Calculated properties

Compound	Functional	Shortest bond from adsorbate O to surface Rh [Å]	Shortest bond from adsorbate C to surface Rh [Å]	Shortest bond from adsorbate Si to surface Rh [Å]	Longest O-C bond length within the adsorbate [Å]	Longest C-C bond length within the adsorbate [Å]	O-Si bond length within the adsorbate [Å]
SiOC(CF₃)(CHC(CF₃)(O)) on Rh(100)	rev-vdW-DF2	2.08	2.16	2.35	1.41	1.55	1.69